DFT results

ZnNi2Se4 (space group I41/amd), neutral Zn vacancy, 28-atom cell, from the pure elements by r²SCAN+rVV10 -> formation energy 1.18 eV
AuCu5Sn4 (space group P1, No. 1), neutral Cu interstitial (Cu_i), 30-atom supercell, referenced to the pure elements by hybrid DFT (HSE06) (remark: doubtful: it includes the strain energy of another functional's geometry) -> formation energy 0.09 eV
LaRhPdGa2 (space group P4/nmm, No. 129), neutral Pd on the Rh site (PdRh), 30-atom supercell, referenced to the pure elements by DFT-PBEsol -> formation energy 0.08 eV
Ti9ZnIn2 (space group P4/mmm, No. 123), neutral Zn on the In site (ZnIn), 24-atom supercell, referenced to the pure elements by hybrid DFT (HSE06) (remark: doubtful: it includes the strain energy of another functional's geometry) -> formation energy 0.30 eV
In5GaPSb5 (space group Cm, No. 8), neutral In-site vacancy (VIn) (site 1 of 5), 36-atom supercell, referenced to the pure elements by DFT-PBEsol (remark: doubtful) -> formation energy 1.97 eV
Ti4Ru2NiAl9 (space group P4mm), neutral Ti vacancy (site 4 of 4), 32-atom cell, from the pure elements by PET-MAD-S 1.6 (machine-learned potential) -> formation energy 2.11 eV
TiMoPd6 (space group Pmm2, No. 25), neutral Pd-site vacancy (VPd) (site 3 of 4), 32-atom supercell, referenced to the pure elements by rMS-RPBEl (remark: doubtful: it includes the strain energy of another functional's geometry) -> formation energy 2.09 eV
Sr4TaTi3O12 (space group Im-3m), neutral O interstitial, 40-atom cell, from the pure elements by GAM (remark: doubtful: it includes the strain energy of another functional's geometry) -> formation energy 0.57 eV
Ga4N3P (space group Pmn21, No. 31), neutral N-site vacancy (VN) (site 2 of 2), 32-atom supercell, referenced to the pure elements by PET-OMat-S (machine-learned potential) -> formation energy 2.16 eV
Pt3S2Se2Te2 (space group C2/m, No. 12), neutral Pt interstitial (Pt_i), 27-atom supercell, referenced to the pure elements by r²SCAN+D3(BJ) -> formation energy 1.27 eV
CsNa2Bi (space group P-3m1, No. 164), neutral Na-site vacancy (VNa) (6-fold site), 32-atom supercell, referenced to the pure elements by DFT (r2SCAN) -> formation energy 1.44 eV
Mg2Cd3S5 (space group R3m, No. 160), neutral S-site vacancy (VS) (site 4 of 5), 30-atom supercell, referenced to the pure elements by r²SCAN-L (remark: doubtful: it includes the strain energy of another functional's geometry) -> formation energy 3.14 eV
cubic Laves phase YbFe2 (space group Fd-3m, No. 227), neutral Yb-site vacancy (VYb), Yb-rich case, periodic cell with 24 atoms by MACE-MPA-0 (machine-learned potential) -> formation energy 1.43 eV
In2GaAl3P6 (space group P3m1), neutral In vacancy (site 2 of 2), 36-atom cell, from the pure elements by PET-OMat-S (machine-learned potential) -> formation energy 3.57 eV
Hf2Zr5C3N4 (space group Cm, No. 8), neutral Zr-site vacancy (VZr) (site 1 of 5), 42-atom supercell, referenced to the pure elements by OFR2 (remark: doubtful: it includes the strain energy of another functional's geometry) -> formation energy 7.84 eV
RhPtNiAl3 (space group P4mm, No. 99), neutral Ni-site vacancy (VNi), 24-atom supercell, referenced to the pure elements by MACE-MPA-0 (machine-learned potential) -> formation energy 1.17 eV
InAlPSb (space group P21/m, No. 11), neutral Al-site vacancy (VAl), 32-atom supercell, referenced to the pure elements by MS0 (remark: doubtful: it includes the strain energy of another functional's geometry) -> formation energy 1.83 eV
Cd3Zn3S5Se (space group P1), neutral Zn vacancy (site 1 of 3), 24-atom cell, from the pure elements by DFT-PBEsol (remark: doubtful: it relaxed to a cell whose proportions differ from the given one's by over 8%) -> formation energy 3.48 eV
Cd4HgTe5 (space group Cm, No. 8), neutral Te-site vacancy (VTe) (site 4 of 5), 30-atom supercell, referenced to the pure elements by r²SCAN+D3(BJ) -> formation energy 2.05 eV
RbAgPtF6 (space group P312, No. 149), neutral Ag interstitial (Ag_i), 27-atom supercell, referenced to the pure elements by hybrid DFT (HSE06) (remark: doubtful: it includes the strain energy of another functional's geometry) -> formation energy 2.24 eV
NbVC (space group C2/m, No. 12), neutral Nb on the vanadium site (Nb_V), 36-atom supercell, referenced to the pure elements by r²SCAN+SOC (remark: doubtful: it includes the strain energy of another functional's geometry) -> formation energy -0.18 eV
InGa5P2As4 (space group Pmm2, No. 25), neutral Ga on the As site (GaAs) (site 3 of 4), 24-atom supercell, referenced to the pure elements by DFT-PBEsol -> formation energy 1.53 eV
In2Al3N5 (space group R3m, No. 160), neutral Al-site vacancy (VAl) (site 2 of 3), 40-atom supercell, referenced to the pure elements by DFT-PBEsol (remark: doubtful: the cell isn't fully relaxed) -> formation energy 8.98 eV
Mg3VRh4 (space group P4/mmm, No. 123), neutral Mg-site vacancy (v_Mg) (8-fold site), 32-atom supercell, referenced to the pure elements by DFT (r2SCAN) -> formation energy 3.40 eV